Simulation summary

Formula	Symmetry	Case	Theory	Remark	Isotropic hyperfine coupling constant of ¹⁷⁷Hf [MHz]	¹⁷⁷Hf dipolar HFC A<sub>dip</sub> (A∥ = A<sub>iso</sub> + 2A_dip) [MHz]
monoclinic hafnium dioxide	P2<sub>1</sub>/c, No. 14	W dopant on a Hf site paired with a Ba dopant on a Hf site, charge -2, spin 1, about C1 symmetry, nucleus: Hf with 7 O at 2.05 to 2.25 Å, 3.46 Å from the atom with the most spin	hybrid DFT (HSE06)	hardly checked against measurements for such a metal; the isotropic part lacks core polarization	5.22	0.22